Calculated properties

At the PBEsol level, Ti₄Al₃ (P6₃/m) shows a density of states N(E) averaged over approximately EF ± 0.4 eV of 0.758 states/eV per atom, a GH of 67.41 GPa, a modulus of elasticity (Hill average) of 170.1 GPa, an elastic modulus C11 of 207.8 GPa, an elastic modulus C12 of 68.55 GPa and an elastic modulus C13 of 78.07 GPa.